First-principles data

According to r²SCAN, Cl substituting for S (next to 6 Pb) in Pb6SnS7 in R-3 (1 in 28) has a calculated highest occupied to lowest unoccupied eigenvalue gap of 0.000 eV.
According to HSE06, the point defect v_Sb× in CsK₂Cu₃Sb₂ in R-3m (cell size N_atoms = 32) (remark: doubtful) has a net μ_spin per cell of 1 μ_B.
According to GGA-PBEsol, Y₂PtTe in R-3m has a mean atomic volume of 26 A^3/atom.
At the rMS-RPBEl level, Mg₁₄NiSn in P-6m2 shows an electronic DOS in a window of about ±0.4 eV centered on the Fermi energy of 0.362 states/eV per atom.
At the HSE06 level, the V₄AuCuC₂(11-20) surface in P-6m2 (film 4.3 angstroms in thickness) shows a calculated band gap of 0.0 eV.
According to GGA-PBEsol, a slab model of the (11-20) surface of SrAl₂H₂ (about 14 Å thick, with fluorine in place of the outermost hydrogen) has a thickness t measured between outermost atomic centres of 11.48 angstrom and a substituent–host nearest-neighbor distance in the film of 1.820 angstrom.
At the r²SCAN level, the CaRhP(001) surface in P2₁3 (film 12.3 angstroms in thickness) shows a surface energy γ of 1.4 J/m².
At the SevenNet-0 (machine-learned potential) level, the SrLaAgSe₃(001) surface in P2₁/m (film 9.7 angstroms in thickness) shows a surface energy γ of 0.4 J/m².
According to HISS, the Pb₂O₃(001) surface in P2₁/c (film 10.8 angstroms in thickness) has a valence band maximum below the vacuum level of 6.7 eV.
According to r²SCAN, FeCo6Pd in P3m1 has a mean atomic volume of 12 A^3/atom.
At the r²SCAN level, Si substituting for Sb in Zr5RuSb3 in P63/mcm (1 in 12) shows a lattice parameter along the a axis of 8.638 angstrom, a length of lattice vector c of 5.866 angstrom, a doped-site bond distance d_avg, averaged over the 13 nearest neighbours of 3.138 angstrom and a ΔV/V (per-atom volumes) of -1.049 %.
At the GGA-PBEsol level, the LaNiSnSi(001) surface in Cmcm (film 8.6 angstroms in thickness) shows an electronic DOS in a window of about ±0.2 eV centered on the Fermi energy of 0.625 states/eV per atom.
According to PET-OMAD-S (machine-learned potential), Cu₅GaAl₂ in I4/mmm has an elastic modulus C11 of 195.3 GPa, an elastic modulus C12 of 50.00 GPa, an elastic modulus C13 of 115.3 GPa, an elastic modulus C33 of 165.3 GPa and an elastic modulus C44 of 82.42 GPa.
According to HSE06, the point defect v_In× in La₂Sc₂In₂O in I4/mmm (cell size N_atoms = 35) has an electronic DOS in a window of about ±0.4 eV centered on the Fermi energy of 0.572 states/eV per atom.
According to PET-OMat-S (machine-learned potential), the point defect Ni_Ti in TiSi₂ in P3₂12 (site fraction 1/9) has an energy of substitution of 1.9 eV.
At the LDA level, a nanosheet of Ca₂HgBr₆ in C2/m (3-layer slab) shows a valence band maximum below the vacuum level of 7.5 eV.
According to GGA-PBEsol, UCoSn in P-62m has a lattice parameter along the a axis of 6.929 angstrom, a length of lattice vector c of 3.995 angstrom, a density of 12.47 g/cm3, an average nearest-neighbor distance of 2.723 angstrom and a shortest nearest-neighbor distance of 2.641 angstrom. In experiments on it, a = 7.145, c = 4.001 Å (Fe2P type, X-ray diffraction).
According to HSE12, a nanosheet of TiSnSe₄ in C2/m (1-layer-thick film) (remark: doubtful: the cells may differ in a second way, such as a distortion that only some of them made, so their differences needn't come from the stated change) has an electron work function of 6.1 eV.
According to PBEsol+DMFT, the point defect Hᵢ× in VFe₂Ni in P4/mmm (cell size N_atoms = 32) has a largest local d moment surviving at long times in the paramagnet of 0.909 μ_B and a maximum short-time (τ = 0) d-shell moment of 2.000 μ_B.
According to MS1, the point defect Ge_P in CsRbCd₂P₂ in P-3m1 (site fraction 1/8) (remark: doubtful: the moment doesn't fit the electron count, so bands are partly filled on this k-mesh) has a net μ_spin per cell of 0.558 μ_B and a highest spin moment of any atom of 0.111 μ_B.
At the GGA-PBEsol level, the point defect W_Mo in MoMn₂Ga in P4/mmm (x_W = 12.5%) shows an electronic DOS in a window of about ±0.4 eV centered on the Fermi energy of 0.992 states/eV per atom, a spin polarization around the Fermi energy of -28.48 % and a highest spin moment of any atom of 0.650 μ_B.
According to r²SCAN, the point defect Pd_Au (next to 10 Au and 2 Cr) in CrAu₈ in I4/mmm (site fraction 1/24) has a lattice parameter along the a axis of 8.706 angstrom, a length of lattice vector c of 4.089 angstrom, a doped-site bond distance d_avg, averaged over the 12 nearest neighbours of 2.875 angstrom and a ΔV/V (per-atom volumes) of -0.691 %.
According to HSE06, the point defect Si_Sn× (next to 1 C) in Sn₂Si₄C₃Ge₃ in Pm (24-atom cell, chemical potentials of the pure elements) (remark: doubtful: it includes the strain energy of another functional's geometry) has an energy of formation of -0.9 eV.
According to HSE06, a slab model of the (110) surface of WRu₂Si (≈8-Å-thick layer with the outermost Ru substituted by Fe, indices in the ordered crystal's lattice basis) has a calculated band gap of 0.0 eV.
According to r²SCAN, AgAlSe₂ in R-3m has a calculated largest energy gap near the Fermi level of 1.357 eV and a calculated highest occupied to lowest unoccupied eigenvalue gap of 1.357 eV. Experimentally, AgAlSe2 (chalcopyrite, I-42d) has a band gap of 2.55 eV.
At the DD-RSH-CAM level, the point defect N_O (site 1 of 3) in CdZn₂O₃ in Cc (site fraction 1/18) shows a calculated largest energy gap near the Fermi level of 2.390 eV, a calculated highest occupied to lowest unoccupied eigenvalue gap of 2.390 eV, a net μ_spin per cell of 1 μ_B and a highest spin moment of any atom of 0.647 μ_B.
At the r²SCAN level, TbAu₂Si₂ in I4/mmm shows a calculated band gap of 0.0 eV.
At the GGA-PBEsol level, TaTe₄ in C2/c shows a lattice parameter along the a axis of 9.203 angstrom, a lattice parameter b of 9.222 angstrom and a length of lattice vector c of 6.776 angstrom.
According to GGA-PBEsol, the point defect N_C (site 2 of 7) in TiHf₅NbC₇ in Cm (site fraction 1/21) has an energy of substitution of -2.1 eV.
According to GAM, Ba₄SnGeBi₄ in Cm has a mixing enthalpy with respect to C2/m Ba₂GeBi₂ and C2/m Ba₂SnBi₂ of 2.083 meV/atom.
According to r²SCAN, the BaTiF₆(11-20) surface in R-3m (film 11.1 angstroms in thickness) has a calculated minimum direct energy gap of 4.893 eV.
At the SevenNet-l3i5 (machine-learned potential) level, the point defect Fᵢ× in RbGeSbBr₆ in P312 (27-atom cell, chemical potentials of the pure elements) shows an energy of formation of -1.1 eV.